Simulation summary

m-HfO2, Lu–Cu complex (Lu_Hf–Cu_i), charge -1, spin 1/2, about C1 symmetry, nucleus: Cu with 4 O at 1.96 to 2.34 Å, 3 Hf at 2.59 to 2.74 Å and 1 Lu at 2.64 Å, part of the defect and with the most spin / r2SCAN on HSE06 geometries (remark: transition-metal guests' couplings missed their lab check; this charge is never the stable one) / ⁶³Cu isotropic hyperfine constant 2029 MHz / ⁶³Cu anisotropic hyperfine constant b (A∥ = a + 2b) 42.8 MHz